At the r²SCAN+rVV10 level, the band of the O-C stretch of CH3 bonded to O (the lower in wavenumber of 2 such; one mode per cell) at the reacting site after the step O-Hf(OMe)3* → O-HfH(OMe)2* + H2C=O (earlier: Hf(OMe)4 monomer binds at O-H and loses OMe as MeOH) on α-cristobalite SiO<sub>2</sub>(101) surface with 4.9 single silanol groups per nm² (1.6 nm² cell) (remark: such values missed their lab check in r2SCAN+rVV10; the product may have lower forms) shows a harm. freq. of 1054 cm^-1 and an ω<sub>harm</sub> (D in place of H) of 1038 cm^-1.